Computed values

1. TaRh6Pt5 (No. 65): DFT-r2SCAN reflectance (450 nm) 67 %, reflectance (550 nm) 67 %, reflectance (633 nm) 72 %, reflectance (650 nm) 72 %
2. ordered Hf0.25Zr0.75Pd (No. 6): DFT-r2SCAN reflectance (450 nm) 43 %, reflectance (550 nm) 52 %, reflectance (633 nm) 55 %, reflectance (650 nm) 55 %
3. CaMg4Au (No. 51): DFT-r2SCAN reflectance (450 nm) 78 %, reflectance (550 nm) 75 %, reflectance (633 nm) 75 %, reflectance (650 nm) 75 %
4. Y2Ir3Si5 (No. 72): DFT-r2SCAN reflectance (450 nm) 39 %, reflectance (550 nm) 38 %, reflectance (633 nm) 42 %, reflectance (650 nm) 44 %
5. ZrPdCuSi2 (I-4m2): DFT-r2SCAN reflectance (450 nm) 50 %, reflectance (550 nm) 51 %, reflectance (633 nm) 51 %, reflectance (650 nm) 50 %
6. La5As4Te (No. 12): r2SCAN+rVV10 reflectance (450 nm) 32 %, reflectance (550 nm) 32 %, reflectance (633 nm) 34 %, reflectance (650 nm) 34 %
7. ScZrAl2 (No. 47): DFT-r2SCAN reflectance (450 nm) 48 %, reflectance (550 nm) 51 %, reflectance (633 nm) 52 %, reflectance (650 nm) 52 %
8. Ca2IrZn3Ga4 (No. 115): DFT-r2SCAN reflectance (450 nm) 51 %, reflectance (550 nm) 61 %, reflectance (633 nm) 69 %, reflectance (650 nm) 70 %
9. Y3Mg3PtAl2 (No. 189): DFT-r2SCAN reflectance (450 nm) 48 %, reflectance (550 nm) 65 %, reflectance (633 nm) 62 %, reflectance (650 nm) 62 %
10. silver antimony telluride (No. 123): r2SCAN+rVV10 reflectance (450 nm) 61 %, reflectance (550 nm) 81 %, reflectance (633 nm) 84 %, reflectance (650 nm) 85 %
11. Ba2InBiSb (P21/m): r2SCAN+rVV10 reflectance (450 nm) 43 %, reflectance (550 nm) 39 %, reflectance (633 nm) 38 %, reflectance (650 nm) 38 %
12. Ta3Cr (No. 123): DFT-r2SCAN reflectance (450 nm) 51 %, reflectance (550 nm) 51 %, reflectance (633 nm) 54 %, reflectance (650 nm) 55 %
13. Ti2TaPt5 (No. 72): DFT-r2SCAN reflectance (450 nm) 54 %, reflectance (550 nm) 51 %, reflectance (633 nm) 51 %, reflectance (650 nm) 51 %
14. Ag2ICl2 (Immm): r2SCAN+rVV10 reflectance (450 nm) 8 %, reflectance (550 nm) 48 %, reflectance (633 nm) 57 %, reflectance (650 nm) 56 %
15. La2Pd2Pt4P (No. 139): DFT-r2SCAN reflectance (450 nm) 47 %, reflectance (550 nm) 44 %, reflectance (633 nm) 49 %, reflectance (650 nm) 51 %
16. Ba2CuGeSi2 (No. 69): DFT-r2SCAN reflectance (450 nm) 39 %, reflectance (550 nm) 43 %, reflectance (633 nm) 40 %, reflectance (650 nm) 39 %
17. Ag2Zn3 (No. 166): DFT-r2SCAN reflectance (450 nm) 78 %, reflectance (550 nm) 75 %, reflectance (633 nm) 79 %, reflectance (650 nm) 81 %
18. HfNi2P2 (P-3m1): DFT-r2SCAN reflectance (450 nm) 40 %, reflectance (550 nm) 43 %, reflectance (633 nm) 43 %, reflectance (650 nm) 43 %
19. gold diantimonide (No. 164): r2SCAN+rVV10 reflectance (450 nm) 86 %, reflectance (550 nm) 87 %, reflectance (633 nm) 87 %, reflectance (650 nm) 87 %
20. BaNiSb2 (Cmcm): r2SCAN+rVV10 reflectance (450 nm) 42 %, reflectance (550 nm) 44 %, reflectance (633 nm) 48 %, reflectance (650 nm) 50 %
21. Ti2Pd2Au3 (No. 12): DFT-r2SCAN reflectance (450 nm) 52 %, reflectance (550 nm) 55 %, reflectance (633 nm) 56 %, reflectance (650 nm) 56 %
22. Mg6Ag5Au (No. 65): DFT-r2SCAN reflectance (450 nm) 83 %, reflectance (550 nm) 80 %, reflectance (633 nm) 72 %, reflectance (650 nm) 71 %
23. Ni2Al (No. 62): DFT-r2SCAN reflectance (450 nm) 49 %, reflectance (550 nm) 57 %, reflectance (633 nm) 61 %, reflectance (650 nm) 62 %
24. Mg2Rh5PtB2 (P4/mbm): DFT-r2SCAN reflectance (450 nm) 55 %, reflectance (550 nm) 59 %, reflectance (633 nm) 60 %, reflectance (650 nm) 60 %